With DFT-PBEsol, we obtain for a C-on-N substitution (next to 2 Ge) in monoclinic ZnY2GeN4 [No. 6] (substituted fraction x = 1/16) an energy of substitution of 2.83 eV.
Calculations on a Ti-on-vanadium substitution in tetragonal W2VB2 [No. 127] (substituted fraction x = 1/6) with DFT (r2SCAN) yield an energy of substitution of -0.08 eV.
Calculations on a Bi-on-Mg substitution in tetragonal HgCd3Mg2Te6 [No. 115] (substituted fraction x = 1/8) with hybrid DFT (HSE06) (remark: doubtful: it includes the strain energy of another functional's geometry) yield an energy of substitution of 3.41 eV.
With PET-OMAD-S+D3(BJ) (machine-learned potential), we obtain for a Ga-on-Hg substitution (site 3 of 3) in triclinic Zn2Hg3Cd2Te7 [No. 1] (substituted fraction x = 1/6) an energy of substitution of -0.18 eV.
Calculations on a Zn-on-Pt substitution in rhombohedral PdPt2RhSc4 [No. 166] (substituted fraction x = 1/8) with BEEF-vdW yield an energy of substitution of 1.70 eV.
With HSE06+D3(BJ), we obtain for a N-on-S substitution (site 2 of 3) in monoclinic PdTa2S6 [No. 12] (substituted fraction x = 1/18) an energy of substitution of 2.69 eV.
With vdW-DF2, we obtain for a Sb-on-Te substitution in orthorhombic HgCd3Se2Te2 [No. 38] (substituted fraction x = 1/8) (remark: doubtful: it includes the strain energy of another functional's geometry) an energy of substitution of 1.24 eV.
With MACE-MPA-0 (machine-learned potential), we obtain for a Rh-on-Ge substitution (site 2 of 2) in trigonal germanium nitride (Ge3N4) [No. 159] (substituted fraction x = 1/12) an energy of substitution of 4.14 eV.
Calculations on an In-on-Ga substitution in rhombohedral Ga2AuLa [No. 166] (substituted fraction x = 1/16) with PET-OMAD-S (machine-learned potential) yield an energy of substitution of 0.35 eV.
With PET-MAD-S 1.6 (machine-learned potential), we obtain for an In-on-Ge substitution (site 3 of 3) in tetragonal AlPt3Y2Ge4 [No. 115] (substituted fraction x = 1/16) an energy of substitution of 0.66 eV.
With hybrid DFT (HSE06), we obtain for a Ge-on-Ga substitution (5-fold site) in orthorhombic Ga2PtIrLa [No. 67] (substituted fraction x = 1/12) an energy of substitution of -0.21 eV.
With r²SCAN+rVV10, we obtain for Pd substituting for Pt (14-fold site) in Pt3Ni4Ge4 [P3m1] (1 in 9) an energy of substitution of -0.09 eV.